crystal	system	method	remark	molecular E_ads, negative for exothermic adsorption [eV]
methylated amorphous SiO₂ with 2.8 × 10¹⁴ Si-CH₃/cm² and 1.4 × 10¹⁴ OH/cm² (SiOCH model)	tricarbonyl(trimethylenemethane)ruthenium adsorbed on a full inhibitor layer of (dimethylamino)dimethyl(3,3,3-trifluoropropyl)silane (bound by SiMe2(C2H4CF3)(NMe2) + H* → SiC5H10F3* + C2H7N; 0.7 per nm²), in-plane cell area 1.45 nm²	rev-vdW-DF2//r2SCAN+rVV10	not checked against measurements; one patch of a glass that a learned potential made; the slab may have a lower form	-0.53